When the reaction O-[C3H9Si]* + MoO2Cl2 → O-MoOCl2(O[C3H9Si])* at a full inhibitor layer of (dimethylamino)trimethylsilane (bound by SiMe3(NMe2) + H* → SiC3H9* + C2H7N; 2.0 per nm²) on β-Si3N4(0001) with 6.0 OH and 6.0 NH per nm² (1.50 nm² cell, gas at 10 Pa) is calculated with transition-state theory on HSE06-D3(BJ)//r2SCAN+rVV10 (remark: not checked against measurements; the slab has a lower form; with estimated vibrations), the log10[k(400 °C)/s⁻¹] for the adsorbed precursor state reacting is -7.6.
We ran transition-state theory on optB88-vdW//r2SCAN+rVV10 on the reaction O-[C3H9Si]* + HfCp(NMe2)3 → O-Hf(C5H5)(NMe2)2* + [C3H9Si]NMe2 (HfCp(NMe2)3 = (cyclopentadienyl)tris(dimethylamido)hafnium) at a full inhibitor layer of (dimethylamino)trimethylsilane (bound by SiMe3(NMe2) + H* → SiC3H9* + C2H7N; 2.8 per nm²), less one molecule per cell, on a-SiO2 with an OH site density of 4.1 sites/nm² (1.45 nm² surface unit cell, gas-phase pressure of 10 Pa) (remark: not checked against measurements; one patch of a glass that a learned potential made; the slab has a lower form; with estimated vibrations) and found that its log10[k(250 °C)/s⁻¹] for the adsorbed precursor state reacting is -14.4.
When the reaction O-[C3H9Si]* + AlMe2(OiPr) → O-AlMe(OiPr)* + [C3H9Si]Me (AlMe2(OiPr) = isopropoxodimethylaluminium) at a full inhibitor layer of (dimethylamino)trimethylsilane (bound by SiMe3(NMe2) + H* → SiC3H9* + C2H7N; 2.7 per nm²), less one molecule per cell, on a-Al2O3 with an OH site density of 7.2 sites/nm² (1.11 nm² surface unit cell, gas-phase pressure of 10 Pa) is calculated with transition-state theory on rev-vdW-DF2//r2SCAN+rVV10 (remark: not checked against measurements; a higher saddle may lie on the way; one patch of a glass that a learned potential made; the slab has a lower form; with estimated vibrations), the log10[k(250 °C)/s⁻¹] for the adsorbed precursor state reacting is -6.3.
When the reaction HfI4 → HfI4* (between the inhibitors) at a full inhibitor layer of (dimethylamino)trimethylsilane (bound by SiMe3(NMe2) + H* → SiC3H9* + C2H7N; 2.5 per nm²), less one molecule per cell, on amorphous HfO2 with 6.7 OH per nm² (1.19 nm² cell, gas at 10 Pa) is calculated with transition-state theory on optB88-vdW//r2SCAN+rVV10 (remark: not checked against measurements; a higher saddle may lie on the way; a lower path may exist; from a constrained structure, not a true saddle; one patch of a glass that a learned potential made; the top may be a constrained point on the way into the layer; with estimated vibrations), the log10[k(250 °C)/s⁻¹] for the adsorbed precursor state reacting is 7.0.